Calculated properties

According to transition-state theory on optB88-vdW//r²SCAN+rVV10 (no better than guessing on published processes), the initial uptake of bis(tert-butylimido)bis(dimethylamido)molybdenum after the inhibitor acetic acid (100 Pa; a full layer wherever it stays) on bare W(110) versus amorphous Si3N4 with 4.3 NH2 and 4.3 NH per nm² (precursor at 10 Pa) (remark: r2SCAN+rVV10 missed its lab check on sticking probabilities; first steps on ideal surfaces, not a film's selectivity; one patch of a glass that a learned potential made; the slab has a lower form; this approach missed its lab check on selectivity; uptake on Si3N4 is rough; uptake on W(110) is rough) has a log10 of the uptake rate on W(110) over that on Si3N4 (150 °C) of -63.7, a log10 of the uptake rate on W(110) over that on Si3N4 (250 °C) of -51.8 and a log10 of the uptake rate on W(110) over that on Si3N4 (350 °C) of -43.7.